Crystal  System  Method  Remark  Shortest interfacial Al-Mo bond, adsorbate Al to substrate Mo [angstrom]
AlMe2Cl adsorbed on bare Mo(110)  coverage 0.89 per nm², intact  rev-vdW-DF2  at best metastable, as a reacted form is lower in r2SCAN+rVV10  2.72
AlCl3/β-Mo2N(001) (clean surface)  adsorbed without dissociation, 0.69/nm²  vdW-DF2  the surface is metastable, as it has a lower form  2.74